{"formula": "oxygen vacancy (V_O) close to the interface of ZnO(11-20) with amorphous Al2O3", "case": "in ZnO, 3.8 Å from interface 1, bonded to 4 Zn atoms", "xc": "HISS", "remark": "one site in one model; the same calculation in HSE06 missed its lab check", "transition level above valence band of ZnO (+2/0) [eV]": 2.31}